Computed values

| compound | symmetry | system | lab value | theory | remark | result |
|---|---|---|---|---|---|---|
| Pb16Zr12Ti3RuO48 | P1 | (101) surface | - | r2SCAN meta-GGA | perhaps lowered by a distortion | surface formation energy 0.9 J m⁻² |
| Au | - | - | bulk modulus = 165 GPa (typical value) | r2SCAN meta-GGA | - | incompressibility 154 GPa |
| rutile HfO2 | - | neutral hafnium vacancy, Hf-rich limit | - | r2SCAN meta-GGA | - | E_form 17.3 eV |
| TiP4O12 | Pbcn | - | - | r2SCAN meta-GGA | - | incompressibility 24 GPa |
| Ti3BiTe | P2_1/m | (001) face | - | r2SCAN meta-GGA | - | WF 3.7 eV |
| CsPrZnTe3 | Cmcm | - | band gap = 2.12 eV (orthorhombic, approximate) | HSE06 hybrid DFT | 4f levels left out | calculated smallest direct band-gap energy E_g,dir 2.07 eV |
| Gd7Sc8RuO16 | Pm | - | - | r2SCAN meta-GGA | - | G 44 GPa; Young modulus 116 GPa |
| Zr3Ta2C5 | R-3m | - | - | r2SCAN meta-GGA | - | formation energy -0.9 eV per atom |